Calculated properties

At the r2SCAN level, an O atom (bonded to 3 Ga; 2.55 Å from the defect) at interstitial H (charge -1; as H on metal; nearest metals Ga at 1.6 Å, Ga at 1.6 Å, Ga at 2.9 Å, Ga at 3.0 Å and Ga at 3.3 Å) in amorphous Ga-Zn oxide (Ga:Zn = 5:1) (remark: such values missed their lab check; a learned potential made the glass; usually not the lowest form at this charge) shows a ¹⁷O quadrupole coupling constant (C_Q) of 6.59 MHz and a η<sub>Q</sub> of 0.43.

At the HSE06 on r²SCAN geometries level, an O atom (bonded to 2 In and 1 Zn; 3.10 Å from the defect) at interstitial H (charge +1; as a hydroxyl; nearest metals In at 2.6 Å, In at 2.7 Å, In at 3.0 Å, In at 3.1 Å and In at 3.1 Å) in amorphous oxide of In and Zn in the atomic ratio 2:1 (remark: such values missed their lab check; a learned potential made the glass; includes a lasting rearrangement of the glass) shows a ¹⁷O quadrupole coupling constant (C_Q) of 2.85 MHz.

According to LAK on r²SCAN geometries, an O atom (bonded to 2 In and 1 Ga; 2.47 Å from the defect) at interstitial H (charge +1; as a hydroxyl; nearest metals In at 2.6 Å, In at 2.7 Å, In at 2.7 Å, In at 3.0 Å and In at 3.1 Å) in amorphous InGaZnO_x (In/Ga/Zn molar ratio 4/1/1) (remark: such values missed their lab check; a learned potential made the glass) has a ¹⁷O quadrupole coupling constant (C_Q) of 3.26 MHz.

According to LAK on r²SCAN geometries, an O atom (bonded to 4 Zn; 4.00 Å from the defect) at interstitial H (charge -1; as a hydroxyl; nearest metals Zn at 2.2 Å, Zn at 2.4 Å, Zn at 2.4 Å, Zn at 2.4 Å and Zn at 2.7 Å) in amorphous oxide of Ga and Zn in the atomic ratio 1:2 (remark: such values missed their lab check; a learned potential made the glass; metals trap two of the electrons, and in HSE06 such forms are almost never as stable as charge +1; includes a lasting rearrangement of the glass) has a ¹⁷O quadrupole coupling constant (C_Q) of 3.45 MHz.

According to r2SCAN, an O atom (bonded to 1 In and 3 Zn; 2.88 Å from the defect) at interstitial H (charge +1; as a hydroxyl; nearest metals Zn at 2.3 Å, Zn at 2.5 Å, In at 2.7 Å, In at 2.7 Å and In at 2.7 Å) in amorphous oxide of In and Zn in the atomic ratio 1:2 (remark: such values missed their lab check; a learned potential made the glass) has a ¹⁷O quadrupole coupling constant (C_Q) of 2.42 MHz and a η<sub>Q</sub> of 0.66.

At the LAK on r²SCAN geometries level, an O atom (bonded to 1 In and 2 Ga; 3.46 Å from the defect) at an O vacancy (charge +2; the missing O was bonded to 2 In and 1 Zn; nearest metals In at 2.3 Å, In at 2.5 Å, Zn at 2.8 Å, Ga at 2.9 Å and Ga at 3.0 Å) in amorphous InGaZnO_x (In/Ga/Zn molar ratio 2/1/3) (remark: such values missed their lab check; a learned potential made the glass) shows a ¹⁷O quadrupole coupling constant (C_Q) of 4.47 MHz.

According to LAK on r²SCAN geometries, an O atom (bonded to 1 In, 1 Ga and 2 Zn; 2.43 Å from the defect) at interstitial H (charge -1; as H on metal; nearest metals Ga at 1.7 Å, In at 1.9 Å, Zn at 2.8 Å, Zn at 2.9 Å and Zn at 3.2 Å) in amorphous In-Ga-Zn oxide (In:Ga:Zn = 1:1:2) (remark: such values missed their lab check; a learned potential made the glass; usually not the lowest form at this charge) has a ¹⁷O quadrupole coupling constant (C_Q) of 2.51 MHz.

According to LAK on r²SCAN geometries, an O atom (bonded to 3 Ga; 3.33 Å from the defect) at an O vacancy (charge +2; the missing O was bonded to 3 Ga; nearest metals Ga at 1.9 Å, Ga at 1.9 Å, Ga at 2.0 Å, Ga at 3.5 Å and Ga at 3.6 Å) in amorphous oxide of In and Ga in the atomic ratio 1:5 (remark: such values missed their lab check; a learned potential made the glass) has a ¹⁷O quadrupole coupling constant (C_Q) of 4.81 MHz.

At the r2SCAN level, an O atom (bonded to 2 In and 2 Zn; 2.57 Å from the defect) at interstitial H (charge +1; as a hydroxyl; nearest metals In at 2.4 Å, Zn at 2.5 Å, In at 2.6 Å, In at 2.7 Å and In at 3.0 Å) in amorphous InGaZnO_x (In/Ga/Zn molar ratio 5/1/6) (remark: such values missed their lab check; a learned potential made the glass) shows a ¹⁷O quadrupole coupling constant (C_Q) of -3.04 MHz and a η<sub>Q</sub> of 0.84.

According to LAK on r²SCAN geometries, an O atom (bonded to 4 In; 3.68 Å from the defect) at interstitial H (charge -1; as a hydroxyl; nearest metals Zn at 2.4 Å, Zn at 2.4 Å, Zn at 2.5 Å, In at 2.5 Å and In at 3.1 Å) in amorphous oxide of In and Zn in the atomic ratio 5:1 (remark: such values missed their lab check; a learned potential made the glass; metals trap two of the electrons, and in HSE06 such forms are almost never as stable as charge +1; includes a lasting rearrangement of the glass; the sign means little, as η is near 1) has a ¹⁷O quadrupole coupling constant (C_Q) of -1.79 MHz.

At the LAK on r²SCAN geometries level, an O atom (bonded to 2 In and 1 Ga at 1.86 to 2.10 Å) in amorphous InGaZnO_x (In/Ga/Zn molar ratio 3/2/1) (defect-free, quenched sample 5) (remark: such values missed their lab check; a learned potential made the glass) shows a ¹⁷O quadrupole coupling constant (C_Q) of 5.01 MHz.

At the r2SCAN level, an O atom (bonded to 1 In, 1 Ga and 1 Zn; 3.32 Å from the defect) at an O vacancy with one H 3.4 Å away (charge -1; as H on metal; the missing O was bonded to 2 In, 1 Ga and 1 Zn; the metals nearest to the vacant site are In at 1.9 Å, In at 1.9 Å, In at 2.5 Å, Zn at 2.5 Å and Ga at 3.3 Å) in amorphous InGaZnO_x (In/Ga/Zn molar ratio 3/1/1) (remark: such values missed their lab check; a learned potential made the glass; metals trap two of the electrons, and in HSE06 such forms are almost never as stable as charge +1) shows a ¹⁷O quadrupole coupling constant (C_Q) of 5.88 MHz and a η<sub>Q</sub> of 0.57.

According to HSE06 on r²SCAN geometries, an O atom (neighbours Ga at 1.93 Å (which has 4 O), Zn at 1.97 Å (4 O), Zn at 1.99 Å (3 O), In at 2.16 Å (5 O); 2.54 Å from the defect) at an O vacancy (charge +2; the missing O was bonded to 1 Ga and 3 Zn; nearest metals Zn at 2.0 Å, Zn at 2.5 Å, Zn at 2.8 Å, Zn at 2.8 Å and Ga at 3.0 Å) in amorphous InGaZnO_x (In/Ga/Zn molar ratio 1/3/6) (remark: such values missed their lab check; a learned potential made the glass; includes a lasting rearrangement of the glass) has a ¹⁷O quadrupole coupling constant (C_Q) of 1.81 MHz and a η<sub>Q</sub> of 0.74.

According to r2SCAN, an O atom (bonded to 3 Ga; 3.19 Å from the defect) at interstitial H (charge +1; as a hydroxyl; nearest metals Ga at 2.5 Å, Ga at 2.5 Å, Ga at 2.6 Å, Ga at 2.8 Å and Ga at 2.8 Å) in amorphous-phase Ga<sub>2</sub>O<sub>3</sub> (remark: such values missed their lab check; a learned potential made the glass) has a ¹⁷O quadrupole coupling constant (C_Q) of 4.22 MHz and a η<sub>Q</sub> of 0.66.

According to r2SCAN, an O atom (bonded to 1 Ga and 3 Zn; 3.83 Å from the defect) at an O vacancy holding one H (charge -1; as H on metal; the missing O was bonded to 2 In, 1 Ga and 1 Zn; nearest metals In at 1.8 Å, Zn at 1.9 Å, Ga at 2.3 Å, In at 2.6 Å and Zn at 3.0 Å) in amorphous-phase InGaZnO<sub>4</sub> (remark: such values missed their lab check; a learned potential made the glass; it may ionize in a larger cell; metals trap two of the electrons, and in HSE06 such forms are almost never as stable as charge +1) has a ¹⁷O quadrupole coupling constant (C_Q) of 4.99 MHz and a η<sub>Q</sub> of 0.60.

At the LAK on r²SCAN geometries level, an O atom (bonded to 2 In and 2 Zn; 3.80 Å from the defect) at interstitial H (charge -1; as a hydroxyl; nearest metals Zn at 2.3 Å, In at 2.5 Å, Zn at 2.5 Å, Zn at 2.7 Å and In at 3.0 Å) in amorphous In-Zn oxide (In:Zn = 1:1) (remark: such values missed their lab check; a learned potential made the glass; it may ionize in a larger cell; metals trap two of the electrons, and in HSE06 such forms are almost never as stable as charge +1; includes a lasting rearrangement of the glass) shows a ¹⁷O quadrupole coupling constant (C_Q) of 2.06 MHz.

According to LAK on r²SCAN geometries, an O atom (bonded to 4 Zn; 2.93 Å from the defect) at an O vacancy holding two H (charge 0; as two H on metals; the missing O was bonded to 4 Zn; nearest metals Zn at 1.9 Å, Zn at 1.9 Å, Zn at 2.3 Å, Zn at 2.4 Å and Zn at 3.1 Å) in amorphous oxide of In and Zn in the atomic ratio 1:5 (remark: such values missed their lab check; a learned potential made the glass) has a ¹⁷O quadrupole coupling constant (C_Q) of 1.98 MHz.

According to LAK on r²SCAN geometries, an O atom (bonded to 2 Ga and 2 Zn at 1.85 to 2.35 Å) in amorphous Ga-Zn oxide (Ga:Zn = 1:5) (defect-free, quenched sample 4) (remark: such values missed their lab check; a learned potential made the glass; the sign means little, as η is near 1) has a ¹⁷O quadrupole coupling constant (C_Q) of -3.88 MHz.

At the r²SCAN with semicore states level, an O atom (bonded to 2 Ga and 1 Zn at 1.83 to 1.99 Å) in amorphous Ga-Zn oxide (Ga:Zn = 1:1) (defect-free, quenched sample 4) (remark: such values missed their lab check; a learned potential made the glass; the sign means little, as η is near 1) shows a ¹⁷O quadrupole coupling constant (C_Q) of -4.80 MHz.

At the HSE06 on r²SCAN geometries level, an O atom (bonded to 3 Ga and 1 Zn; 3.06 Å from the defect) at interstitial H (charge +1; as a hydroxyl; nearest metals Zn at 2.5 Å, Ga at 2.6 Å, In at 2.6 Å, Ga at 2.8 Å and Ga at 2.8 Å) in amorphous InGaZnO_x (In/Ga/Zn molar ratio 1/4/1) (remark: such values missed their lab check; a learned potential made the glass; includes a lasting rearrangement of the glass) shows a ¹⁷O quadrupole coupling constant (C_Q) of -1.31 MHz.

According to r²SCAN with semicore states, an O atom (bonded to 2 Ga and 2 Zn at 1.89 to 2.05 Å) in amorphous InGaZnO_x (In/Ga/Zn molar ratio 2/3/1) (defect-free, quenched sample 6) (remark: such values missed their lab check; a learned potential made the glass) has a ¹⁷O quadrupole coupling constant (C_Q) of -1.56 MHz.

At the r2SCAN level, an O atom (bonded to 1 Ga and 2 Zn; 3.45 Å from the defect) at an O vacancy (charge +2; the missing O was bonded to 2 Ga and 2 Zn; nearest metals Ga at 2.1 Å, Ga at 2.3 Å, Zn at 2.4 Å, Zn at 2.7 Å and Ga at 3.6 Å) in amorphous Ga-Zn oxide (Ga:Zn = 2:1) (remark: such values missed their lab check; a learned potential made the glass) shows a ¹⁷O quadrupole coupling constant (C_Q) of 5.06 MHz and a η<sub>Q</sub> of 0.87.

According to r²SCAN with semicore states, an O atom (bonded to 4 In at 2.07 to 2.35 Å) in amorphous In-Ga oxide (In:Ga = 3:1) (defect-free, quenched sample 7) (remark: such values missed their lab check; a learned potential made the glass) has a ¹⁷O quadrupole coupling constant (C_Q) of 1.95 MHz.

At the LAK on r²SCAN geometries level, an O atom (bonded to 1 In and 3 Zn; 2.63 Å from the defect) at two interstitial H from a split H2 (charge 0; as one H on metal and a hydroxyl; the metals nearest to either H are Zn at 1.6 Å, Zn at 2.3 Å, Zn at 2.4 Å, Zn at 2.4 Å and Zn at 2.6 Å) in amorphous In-Zn oxide (In:Zn = 1:3) (remark: such values missed their lab check; a learned potential made the glass; the sign means little, as η is near 1) shows a ¹⁷O quadrupole coupling constant (C_Q) of 1.78 MHz.